Computed values

| Crystal | Symmetry | Case | Functional | Surface formation energy [J m-2] |
|---|---|---|---|---|
| hexagonal Ge1 Pb3 Tm5 | P6_3/mcm, hexagonal | (11-22) slab | DFT-PBEsol | 1.14 |
| orthorhombic Ag1 As2 K1 Se6 Zn2 | I222, orthorhombic | (010) slab | DFT (r2SCAN) | 0.37 |
| tetragonal Hf1 O4 Sn2 | P4_2/mbc, tetragonal | (100) slab | DFT (r2SCAN) | 0.32 |
| hexagonal B2 C2 W3 | P6_3/mmc, hexagonal | (20-21) slab | DFT (r2SCAN) | 3.78 |
| rhombohedral Cd4 K1 P3 | R-3m, rhombohedral | (10-14) slab | r2SCAN+rVV10 | 0.52 |
| orthorhombic potassium magnesium phosphate (KMgPO4) | Pna2_1, orthorhombic | (100) slab | DFT (r2SCAN) | 0.50 |
| cubic Cs2 Mo3 Ni2 O12 | P2_13, cubic | (100) slab | r2SCAN+U | 0.47 |
| tetragonal Al1 Te1 Ti1 | P4/nmm, tetragonal | (001) slab | r2SCAN+rVV10 | 0.47 |